formula	space group	case	method	remark	result
α-GeSe	-	copper at an interstitial site	DD-RSH-CAM	a lower state may be missing; this method missed its lab check	highest stable charge state 1 e; lowest value of q among the stable charge states -1 e
B4C	Cm, #8	iron at an interstitial site	DD-RSH-CAM	a lower state may be missing; this method missed its lab check	highest stable charge state 2 e; lowest value of q among the stable charge states -1 e
rutile MgF2	P42/mnm	As on Mg's site	r2SCAN with HSE06 band edges	a further charge may be stable	highest stable charge state 1 e; lowest value of q among the stable charge states -3 e
β-MoSi2	P6222, #180	arsenic at an interstitial site	HSE	a further charge may be stable; a lower state may be missing; this method missed its lab check	highest stable charge state 0.00 e; lowest value of q among the stable charge states -1 e
zinc blende AlAs	-	manganese substitutional on aluminum	HSE	a charge may not be stable; this method missed its lab check	highest stable charge state 1 e
monoclinic Ga2O3	-	potassium at an interstitial site	r2SCAN with HSE06 band edges	a lower state may be missing	highest stable charge state 1 e; lowest value of q among the stable charge states 0.00 e
rhombohedral MoS2	-	iron substitutional on molybdenum	DD-RSH-CAM	this method missed its lab check	highest stable charge state 0.00 e
hexagonal La2O3	-	silver at an interstitial site	r2SCAN with HSE06 band edges	a further charge may be stable; a lower state may be missing	highest stable charge state 3 e; lowest value of q among the stable charge states -1 e
ordered In0.75Al0.25As	P-43m, #215	chlorine at an interstitial site, atomically ordered alloy	DD-RSH-CAM	a lower state may be missing; this method missed its lab check	highest stable charge state 1 e; lowest value of q among the stable charge states -1 e
ZnInGaO4	R3m, #160	beryllium substitutional on indium	DD-RSH-CAM	the carriers may be the host's own; a charge may not be stable; a further charge may be stable; this method missed its lab check	highest stable charge state 3 e
α-Si3N4	P31c	Se on N's site, on the 6c site with 3 Si neighbours at a mean 1.73 Å	r2SCAN with HSE06 band edges	this method missed its lab check	highest stable charge state 1 e; lowest value of q among the stable charge states -3 e
polar orthorhombic ZrO2	-	palladium substitutional on zirconium	r2SCAN with HSE06 band edges	a lower state may be missing; the carriers may be the host's own; a charge may not be stable	highest stable charge state 2 e
cubic SrTiO3	-	molybdenum substitutional on titanium	DD-RSH-CAM	a further charge may be stable	highest stable charge state 2 e
2H-MoSe2	P63/mmc	Cl on Se's site	HSE	this method missed its lab check	highest stable charge state 1 e
CuAu-ordered GaAlAs2	P-4m2	Ti on Ga's site, an ordered alloy	HSE	this method missed its lab check	highest stable charge state 1 e; lowest value of q among the stable charge states -1 e
C	Fd-3m	As on C's site	HSE	a further charge may be stable; this method missed its lab check	highest stable charge state 1 e; lowest value of q among the stable charge states 0.00 e